Calculated properties

[SevenNet-0 (machine-learned potential)] C15b ZrNi₅ (remark: without LO-TO splitting): maximum zone-center phonon frequency (no LO-TO splitting) = 394 1/cm
[BEEF-vdW] NiPtAg₂O₄ (#10), -3% uniaxial strain along [010] (remark: without LO-TO splitting): maximum zone-center phonon frequency (no LO-TO splitting) = 596 1/cm
[rVV10] K₃Ga₃SeS₂Te₃ (#1) (remark: without LO-TO splitting): maximum zone-center phonon frequency (no LO-TO splitting) = 278 1/cm
[PBEsol] Ta9Sn2Pb (C2/m), -3.6% biaxial strain in the (100) plane (remark: without LO-TO splitting): maximum zone-center phonon frequency (no LO-TO splitting) = 210 1/cm
[r2SCAN+rVV10] ZrWS2Te2 (P3m1), at 2 GPa (remark: without LO-TO splitting): maximum zone-center phonon frequency (no LO-TO splitting) = 380 1/cm
[optB88-vdW] RbI₂ (#139) (remark: without LO-TO splitting): maximum zone-center phonon frequency (no LO-TO splitting) = 149 1/cm
[HSE06] HfZr₂C₃ (#156), +1.6% biaxial strain in the (0001) plane, other dimensions held (remark: without LO-TO splitting): maximum zone-center phonon frequency (no LO-TO splitting) = 666 1/cm
[PBEsol] ordered YIn₀.₅Al₀.₅ (#38) (remark: without LO-TO splitting): maximum zone-center phonon frequency (no LO-TO splitting) = 268 1/cm
[PBEsol] Ag2InGaTe4 (I-42m) (remark: without LO-TO splitting): maximum zone-center phonon frequency (no LO-TO splitting) = 206 1/cm
[vdW-DF-C09] CH₄ (#217) (remark: without LO-TO splitting): maximum zone-center phonon frequency (no LO-TO splitting) = 3032 1/cm
[r²SCAN] LiAgHgSiSe3Te (P1) (remark: without LO-TO splitting): maximum zone-center phonon frequency (no LO-TO splitting) = 413 1/cm
[PBEsol] Mg₃Hf₄Zr₂ (#2) (remark: without LO-TO splitting): maximum zone-center phonon frequency (no LO-TO splitting) = 244 1/cm
[HSE06] ScPtLi₂ (#123), at 10 GPa (remark: without LO-TO splitting): maximum zone-center phonon frequency (no LO-TO splitting) = 481 1/cm
[HSE06] L12 Ni3Sn (Pm-3m), +3% biaxial strain in the (001) plane, other dimensions held (remark: without LO-TO splitting): maximum zone-center phonon frequency (no LO-TO splitting) = 227 1/cm
[r²SCAN] SrCa₂F₆ (#162) (remark: without LO-TO splitting): maximum zone-center phonon frequency (no LO-TO splitting) = 393 1/cm
[MACE-MPA-0 (machine-learned potential)] Ti₄Ru (#87) (remark: without LO-TO splitting): maximum zone-center phonon frequency (no LO-TO splitting) = 243 1/cm
[rVV10] Mo₃S₂Se₄ (#164) (remark: without LO-TO splitting): maximum zone-center phonon frequency (no LO-TO splitting) = 366 1/cm
[r²SCAN] Na₂HfBrI₅ (#107) (remark: without LO-TO splitting): maximum zone-center phonon frequency (no LO-TO splitting) = 204 1/cm
[HSE06] PdAg₅ (#65), +1.6% biaxial strain in the (100) plane (remark: without LO-TO splitting): maximum zone-center phonon frequency (no LO-TO splitting) = 158 1/cm
[SevenNet-l3i5 (machine-learned potential)] Zr3TaC (Pm-3m) (remark: without LO-TO splitting): maximum zone-center phonon frequency (no LO-TO splitting) = 413 1/cm
[HSE12s] MgHfPtZn (#216), -0.75% biaxial strain in the (001) plane (remark: without LO-TO splitting): maximum zone-center phonon frequency (no LO-TO splitting) = 274 1/cm
[SevenNet-l3i5 (machine-learned potential)] Ag₂TaAsO₆ (#2) (remark: without LO-TO splitting): maximum zone-center phonon frequency (no LO-TO splitting) = 865 1/cm
[PET-OMat-S (machine-learned potential)] Al₃BN₂P₂ (#6) (remark: without LO-TO splitting): maximum zone-center phonon frequency (no LO-TO splitting) = 798 1/cm
[PBEsol] TiIrCoAl (#216) (remark: without LO-TO splitting): maximum zone-center phonon frequency (no LO-TO splitting) = 330 1/cm
[PET-MAD-S 1.6 (machine-learned potential)] LaPdSi (P-6m2), -2.4% uniaxial strain along [1-100] (remark: without LO-TO splitting): maximum zone-center phonon frequency (no LO-TO splitting) = 286 1/cm
[rVV10] Sn2TiS3Se3 (R3) (remark: without LO-TO splitting): maximum zone-center phonon frequency (no LO-TO splitting) = 321 1/cm
[HSE06] LaAuGa₂ (#166), +3% biaxial strain in the (0001) plane (remark: without LO-TO splitting): maximum zone-center phonon frequency (no LO-TO splitting) = 162 1/cm
[PBEsol] Mg2ZnSe2Te (I-4m2), on the lattice of Cd2ZnSe2Te (remark: without LO-TO splitting): maximum zone-center phonon frequency (no LO-TO splitting) = 305 1/cm
[PBEsol] In2AlGaS4 (Cm), +1% biaxial strain in the (010) plane (remark: without LO-TO splitting): maximum zone-center phonon frequency (no LO-TO splitting) = 458 1/cm
[SevenNet-0 (machine-learned potential)] ZrAlC2 (P4/mmm) (remark: without LO-TO splitting): maximum zone-center phonon frequency (no LO-TO splitting) = 725 1/cm
[rVV10] TiSnPtS₆ (#146), at 8 GPa (remark: without LO-TO splitting): maximum zone-center phonon frequency (no LO-TO splitting) = 339 1/cm
[PBEsol] Ti₂W₃C₅ (#38) (remark: without LO-TO splitting): maximum zone-center phonon frequency (no LO-TO splitting) = 665 1/cm